Simulation summary

CuNiAl4Ru4 (P4/m) by MS-PBEl -> electronic density of states near the Fermi level (within about 0.4 eV) 0.678 states/eV per atom, excess enthalpy over a mechanical mixture of P4/m CuAl2Ru2 and P4/m NiAl2Ru2 4.010 meV per atom